Simulation summary

Task: estimate the r2SCAN result for an O vacancy (charge +1; the missing O was bonded to 1 Ga and 2 Zn; nearest metals Ga at 1.7 Å, Zn at 1.9 Å, Zn at 2.0 Å, Ga at 3.1 Å and Zn at 3.2 Å) in amorphous Ga-Zn-O with Ga:Zn = 1:5 (remark: not checked against measurements; a learned potential made the glass; this form is never the stable one in HSE06).
Answer: standard deviation of the full EPR spectrum due to In, Ga and H hyperfine splittings 54.8 mT, square root of the second central moment of the full EPR spectrum due to In, Ga and H hyperfine interactions without the nucleus contributing most 0.4 mT and unpaired-spin participation ratio relative to the cell size (about 150 atoms) 0.061

Task: estimate the RPBE on rescaled r2SCAN geometries result for a free-standing (100) nanofilm (thickness 1.2 nm) of Al in Fm$\bar{3}$m, cubic (6-layer slab).
Answer: density of states at the Fermi level 0.425 states/(eV atom)

Q: What does PBE0-D3(BJ)/SMD//B3LYP-D4 give for acid hydrolysis of the Ge–S bond in the GeS$_2$ cluster model GeH$_2$(OH)-SGeH$_3$ by aqueous H$_3$O⁺ (direct mechanism with no adduct intermediate, 3 additional explicit waters, etchant concentration 1 mol/L) (remark: this method missed its lab check; probably too high, as the hydronium must stay beside the bond)?
A: The Δ‡G at 25 °C (greatest increase from the reactants or any preceding local minimum) is 96.4 kJ/mol and the log₁₀(k$_{TST}$/s⁻¹) per bond (25 °C, [etchant] = 1 M) is -4.1.

Task: estimate the ωB97M-V/SMD//B3LYP-D4 result for the third transition state in the aqueous cleavage of the Hf-O bond of Hf(OH)3-OHf(OH)3 (a cluster model of HfO2) by F⁻ (no further explicit waters, etchant at 1 mol/L, a path on which the metal first binds the new group; at this point: Hf-O breaks).
Answer: Wiberg bond index (WBI) for the Hf-O bond to the departing group 0.05, IAO-derived charge of the hafnium center 1.87 e and charge of the departing O atom in the intrinsic atomic orbital basis -0.89 e

Task: estimate the RPBE on r2SCAN+rVV10 geometries result for one lithium atom on an unsupported 1H-MoS$_2$ monolayer with a pair of sulfur vacancies stacked directly above one another in the two faces (remark: not checked against measurements; the path crosses beside the opening).
Answer: penetration barrier through the sheet from the landing site 4.55 eV

Q: What does ωB97M-V//ωB97X-D3(BJ) give for gaseous C7H9 (SMILES CC1=CC=[C]CC1) (remark: not checked against measurements; a ground state's spin is unsure)?
A: The adiabatic ionisation energy is 7.34 eV.

Task: estimate the r2SCAN+rVV10 on rev-vdW-DF2 geometries result for an ordered monolayer of the thiol C11H24S (R-SH → RS* + H*, R = undecyl, H* on a surface anion) on anatase-type TiO$_2$ with a clean exposed (101) plane (molecular coverage 2.58 nm⁻², 1 per periodic cell) (remark: this kind of calculation missed its lab check; such changes were mostly too negative; protons moved, so the layer isn't quite the equation's product).
Answer: surface-dipole contribution to the work function change on coating (vacuum-level step, no band bending) -1.34 eV

Task: estimate the r2SCAN+rVV10 result for the reaction O-H* + Hf(NMe2)4 → O-Hf(NMe2)3* + HNMe2 (Hf(NMe2)4 = tetrakis(dimethylamido)hafnium) at a full inhibitor layer of acetic acid (bound by AcOH + OH* → C2H3O2* + H2O; 3.8 per nm²), less one molecule per cell, on disordered RuO$_2$ layer on Ru(0001), with 3.8 OH per nm² (a model of ruthenium's native oxide) (1.57 nm² periodic slab model) (remark: not checked against measurements; from a constrained structure, not a true saddle; one patch of a glass that a learned potential made; other bonds change too; the reference layer relaxed to a lower form).
Answer: transition-state energy referenced to the reactants at infinite separation -2.50 eV and TS energy on the inhibited surface relative to that on the uninhibited surface, each at its best site 0.83 eV

Q: What does harmonic transition-state theory on rev-vdW-DF2 give for CH$_3$Cl* dissociation to CH$_3$* + Cl* on the NiAl(110) surface exposing both Al and Ni (remark: this method missed its lab check on barriers)?
A: The 200 °C forward rate constant, log10(k/s⁻¹) is 5.3, the 300 °C forward rate constant, log10(k/s⁻¹) is 6.7, the 400 °C forward rate constant, log10(k/s⁻¹) is 7.8, the 300 °C reverse rate constant per site at unit coverages, log10(k/s⁻¹) is 0.6 and the log10 of the reaction probability per gas-surface collision at 300 °C is -5.2.

Q: What does r2SCAN-D4//ωB97X-D3(BJ) give for the unimolecular gas-phase decomposition of Ni(C$_2$H$_4$) to Ni + C$_2$H$_4$ (remark: not checked against measurements; an electronic state is unsure)?
A: The dissociation energy at 0 K is 1.55 eV.

Task: estimate the r2SCAN+rVV10 result for N$_2$H$_4$ on unpassivated, bare Ir(111) (molecularly adsorbed at 0.98 per nm²).
Answer: total Bader charge summed over the adsorbate atoms, net of nuclear charge 0.31 e and adsorbate-induced work function change -1.70 eV

Task: estimate the RPBE result for a 5-atom Mo cluster on TiN(111), with a full layer of NH in the places of the next N (unreacted with the surface) (remark: the same calculation in r2SCAN+rVV10 missed its lab check; rests on an intact structure that is metastable against reacting with the surface; an idealized termination).
Answer: energy of the heaped or upright form less the flat-lying form -4.00 eV

Task: estimate the HSE06 on r2SCAN geometries result for a Zn atom (bonded to 5 O; to 4 O without the defect; 3.71 Å from the defect) at interstitial H (charge -1; as a hydroxyl; nearest metals Ga at 2.5 Å, In at 2.7 Å, Zn at 3.0 Å, In at 3.4 Å and In at 3.5 Å) in melt-quenched amorphous InGaZnO$_4$ (quench rate 270 K/ps) (remark: such values missed their lab check; a learned potential made the glass; it may ionize in a larger cell; metals trap two of the electrons, and in HSE06 such forms are almost never as stable as charge +1).
Answer: ⁶⁷Zn quadrupole coupling constant (C_Q) 23.4 MHz

Task: estimate the HSE06 ΔSCF on r2SCAN geometries result for an O atom (neighbours Zn at 1.99 Å (which has 4 O), In at 2.08 Å (5 O), In at 2.08 Å (5 O); 2.75 Å from the defect) at an O vacancy (charge 0; the missing O was bonded to 1 In and 2 Ga; nearest metals Ga at 1.6 Å, Ga at 1.6 Å, In at 2.1 Å, Zn at 3.2 Å and In at 3.2 Å) in amorphous In-Ga-Zn oxide (In:Ga:Zn = 2:1:1) (remark: not checked against measurements; a learned potential made the glass).
Answer: oxygen 1s core-level binding energy minus its mean value in the film without defects -0.12 eV

Task: estimate the r2SCAN+rVV10 result for wurtzite AlN doped with 16.7% Sc on the cation sites, with the dopants aligned in continuous columns along the c axis (mechanically free, Al$_{40}$Sc$_8$N$_{48}$ cell, homogeneous polarity inversion along the layered hexagonal pathway).
Answer: half of the polarisation reversal 2P_s along the c-axis 122.4 μC cm⁻², mean anion displacement between the two polarization states, relative to the cations 1.120 Å and path-averaged Z* per anion -2.98 e

Q: What does PBEsol ΔSCF on r2SCAN+rVV10 geometries give for a C atom (in C2H5; bonded to 2 H and C, and to 3 Mo of the surface) of the adsorbed product of the step ZnEt2 → ZnEt* + Et* on clean Mo(110) (surface coverage 0.89 nm⁻²) (remark: not checked against measurements; the product may have lower forms)?
A: The C 1s core-electron binding energy shift (ΔCEBE) from C bonded to 3 H and C in an isolated ZnEt2 molecule, with the adsorbate-free slab's work function added is -0.97 eV.

Q: What does optB88-vdW//rev-vdW-DF2 give for ZrBr$_3$ in P6$_3$/mcm, hexagonal (remark: not checked against measurements; has imaginary modes; open d shells are described poorly without a U)?
A: The heat of formation at 298 K from solid zirconium and Br$_2$ gas at 1 bar, with harmonic phonons is -1.702 eV atom⁻¹.

Q: What does CCSD(T)//ωB97X-D3(BJ) give for the gas-phase dissociation GaMe2(NSi2H6) → GaMe(NSi2H6) + CH3 (remark: not checked against measurements)?
A: The dissociation energy at 0 K is 3.29 eV.

Task: estimate the PBEsol ΔSCF on r2SCAN+rVV10 geometries result for a surface Ru atom (bonded to 9 Ru, and to F of the adsorbate; 1.2 Å below the adsorbate-free surface's top heavy atom; one of 3 alike) beside reacted ClF3 (split into Cl (on Ru) and 3 × F (on Ru)) on O-precovered Ru(0001) (0.25 ML, hcp sites, 2×2) (surface coverage 0.99 nm⁻²) (remark: its lab check passed, but had no case like this; other products may be lower).
Answer: binding energy of the Ru 3d5/2 photoemission line (zero at the Fermi level, calibrated using one measured line) 280.07 eV and Ru 3d5/2 CLS relative to the substrate component 0.07 eV

Q: What does optB86b-vdW give for a 4-layer stack of InSe in AbbA BccB CaaC AbbA stacking (stacking listed bottom to top, anions in uppercase) (remark: not checked against measurements)?
A: The site-averaged electrostatic potential difference φ_2 − φ_1 (layers indexed bottom to top) is 11.8 mV, the site-averaged electrostatic potential difference φ_3 − φ_2 (layers indexed bottom to top) is -6.5 mV and the site-averaged electrostatic potential difference φ_4 − φ_3 (layers indexed bottom to top) is -27.0 mV.

Task: estimate the r2SCAN+rVV10 result for the reaction N-H* + SiMe3(OMe) → N-SiMe3* + MeOH (SiMe3(OMe) = methoxytrimethylsilane) on a-Si$_3$N$_4$ surface bearing 4.3 NH$_2$ groups and 4.3 NH groups per nm² (1.16 nm² periodic slab model) (remark: one patch of a glass that a learned potential made; the slab has a lower form).
Answer: q$_{Bader}$ of the reacting N atom at the transition state -1.75 e, q$_{Bader}$ of the reacting H atom at the transition state 0.50 e, q$_{Bader}$ of the reacting Si atom at the transition state 2.98 e and q$_{Bader}$ of the reacting O atom at the transition state -1.26 e

Task: estimate the HSE06 on r2SCAN+rVV10 geometries result for α-PbO2-type TiO2 with 1 Zr for Ti in 8 formula units (stress-free) (remark: the same calculation in r2SCAN+rVV10 missed its lab check; these methods wrongly put other TiO2 phases below rutile; the α-PbO2-type cell's phonons weren't tested).
Answer: relative phase energy E − E(rutile) -25.0 meV per formula unit

Q: What does r2SCAN+rVV10 give for MoO$_2$Cl$_2$ on the bare (010) surface of orthorhombic NiSi (Pnma, b the shortest lattice parameter) (molecularly adsorbed at 0.89 per nm²) (remark: the thin slab distorts; the surface is metastable, as it has a lower form)?
A: The closest bonding distance of adsorbate Mo to surface Ni is 2.62 Å, the closest bonding distance of adsorbate Mo to surface Si is 2.56 Å, the closest bonding distance of adsorbate Cl to surface Ni is 2.29 Å, the closest bonding distance of adsorbate Cl to surface Si is 2.17 Å, the closest bonding distance of adsorbate O to surface Si is 1.66 Å and the largest Mo-Cl bond length change, adsorbed minus free molecule is 0.399 Å.

Q: What does RPBE give for a Ge dangling bond with three Ge back-bonds in the near-interface region of Ge(001) covered by Al$_2$O$_3$ (0.6 Å into the Ge from interface 2, the lower (001) face of Ge against Al2O3, total charge 0, reaction: Ge• + H2 → Ge-H + H) (remark: one path at one site in one model; the released atom ends up bonded, not free; an end point may not be fully relaxed; not checked against measurements)?
A: The initial-state energy relative to the isolated neutral dangling bond and gas-phase H$_2$ is 0.54 eV, the E$_{TS}$ − E(DB⁰) − E(H$_2$, gas) is 2.12 eV and the total-energy change from separated reactants to separated products is 1.91 eV.